Calculated properties

Task: estimate the r2SCAN+rVV10 result for Ba<sub>2</sub>CrS<sub>2</sub>Br<sub>2</sub> (space group I4/mmm).
Answer: highest hole effective mass in any crystal direction 7.54 m_e, splitting between the top two valence bands at the VBM 0.31 eV, smallest vertical gap to the next band up among states near the conduction band edge 1.01 eV and minimum energy spacing between the highest and second-highest valence bands near the band edge 0.18 eV

Task: estimate the r2SCAN meta-GGA result for MgMnSeS (space group Pna21).
Answer: highest hole effective mass in any crystal direction 3.57 m_e, splitting between the top two valence bands at the VBM 0.23 eV, smallest vertical gap to the next band up among states near the conduction band edge 0.00 eV and minimum energy spacing between the highest and second-highest valence bands near the band edge 0.08 eV